Formula	Symmetry	Case	Functional	Result
tetragonal Cd<sub>3</sub>Hg<sub>2</sub>Se<sub>5</sub>	#119	+2% [100] uniaxial strain	r2SCAN+SOC	cell volume per atom 29.1 Å3/atom
Sr2ZnAs2	P3m1	-	vdW-DF-cx	cell volume per atom 28.7 Å3/atom
tetragonal SrCaRu<sub>2</sub>Si<sub>2</sub>	#99	-	vdW-DF3-opt2	DOS within ~0.4 eV of E<sub>F</sub> 0.455 states/eV per atom
orthorhombic K<sub>2</sub>PdS<sub>2</sub>	#36	-	PBEsol	Hill shear modulus 14.43 GPa; VRH-averaged elastic modulus E 38.20 GPa; Hill-averaged Poisson ratio 0.324; longitudinal acoustic velocity (polycrystalline average) 4.036 km s⁻¹; polycrystalline transverse sound velocity 2.060 km s⁻¹
orthorhombic titanium orthosilicate (TiSiO<sub>4</sub>)	#30	-	r2SCAN	lowest zone-centre optic mode frequency (negative when imaginary) 177.8 cm-1; average electronic part of the relative permittivity 5.153; static refractive index n(0) averaged over directions 2.270
Ca2PdN2	I4/mmm	-	r2SCAN	DOS within ~0.2 eV of E<sub>F</sub> 0.876 states/eV per atom; direction-averaged Drude plasma frequency 3.058 eV; ħω_p,ab 2.983 eV; unscreened plasma frequency along c 3.202 eV; mean ρ<sub>0</sub> × λ over crystal directions 12.83 10⁻¹⁶ Ω m²; resistivity–mean free path product in the basal plane 13.33 10⁻¹⁶ Ω m²
hexagonal SnGe	#186	-0.5% [0001] uniaxial strain	mBEEF	cell volume per atom 28.9 Å3/atom
cubic Li<sub>2</sub>CaSi	#216	-	PBEsol	lowest zone-centre optic mode frequency (negative when imaginary) 184.8 cm-1; birefringence (n<sub>e</sub> − n<sub>o</sub>) 0.000